Calculated properties

Within SevenNet-0 (machine-learned potential), monoclinic Mn6S4SeTe (Cm) (uniaxial [001] strain of +1.5%, laterally clamped) (remark: not the ground state) is found to have a ΔE vs. the undeformed cell of 1.368 meV atom⁻¹ and a uniaxial stress σ (positive in tension) of 1.199 GPa.
Within AM05, monoclinic Ba5MgTe5S (Cm) is found to have a directionally averaged hole effective mass (harmonic mean) of 0.455 m_e.
Within EV93, Ruddlesden–Popper bilayer strontium ruthenate (I4/mmm) is found to have a theoretical energy gap of 0.0 eV.
Within rigid-ion Morse (force field), post-perovskite ferric oxide (Cmcm) ((001)-plane biaxial strain: -2.4%, cell clamped out of plane) is found to have a ΔE vs. the undeformed cell of 20.62 meV atom⁻¹ and an average in-plane stress (tensile positive) of -16.23 GPa.
Within PBEsol, trigonal La6O6SeS2 (P-31m) (lattice fixed to that of Yb6O6SeS2) is found to have a theoretical energy gap of 2.7 eV.
Within MN15, triclinic ordered Mg0.5Cd0.5Te (P1) (ordered, space group Cm, 58% unlike pairs) (remark: doubtful: it includes the strain energy of another functional's geometry) is found to have a total-energy difference E − E(ordered Pmc21) of -0.130 meV atom⁻¹.
Within HSE06, BaCaCdSb2 (Cmc21) is found to have a formation energy per atom of -1.0 eV atom⁻¹.
Within r2SCAN, rhombohedral Sc3Ga2Al2N7 (R3m) (-1.2% uniaxial strain parallel to [11-20]) is found to have a directionally averaged hole effective mass (harmonic mean) of 0.623 m_e, a ΔE vs. the undeformed cell of 1.789 meV atom⁻¹ and a uniaxial stress σ (positive in tension) of -4.864 GPa.
Within r2SCAN, rhombohedral BaSrRhSn (R3m) is found to have a density of 4.659 g/cc, an avg. NN distance r_NN of 3.020 Å, a cell length a of 4.601 Å and a ⟨d_NN⟩ (Sn site, 3-fold coordination) of 2.658 Å.
monoclinic MgSn5Te6 (C2/m) was studied in optPBE-vdW (remark: doubtful: the gap is so narrow that the bands may be inverted), where its electron effective mass equals 0.22 m_e.
Mn2CuAu3 (Cmmm) was studied in MACE-MPA-0 (machine-learned potential) (remark: doubtful: it relaxed to a cell whose proportions differ from the given one's by over 8%), where its volume per atom equals 16 Å³ per atom.
Within PET-OMat-S (machine-learned potential), trigonal CsRbMgFeH6 (P3m1) is found to have a formation energy per atom of -0.3 eV atom⁻¹.
brookite (titanium dioxide) was studied in optPBE-vdW, where its electron effective mass equals 1.37 m_e. Experimentally, TiO2 (anatase, I41/amd) has an electron mass of 1 m_e (single crystal).
Within MGGAC, monoclinic In4CdS3 (P2/c) is found to have a theoretical energy gap of 0.0 eV.
tetragonal Al2SSe2 (I4_1md) was studied in HSE06+BSE, where its real part of the complex refractive index at 589 nm with excitonic effects equals 2.362.
tetragonal Co4IrNiAl6 (P4mm) was studied in PBEsol, where its electronic density of states near the Fermi level (within about 0.4 eV) equals 0.466 states/eV per atom, its spin polarization near the Fermi level equals 6.62 % and its largest local spin magnetic moment μ_spin equals 0.316 μB.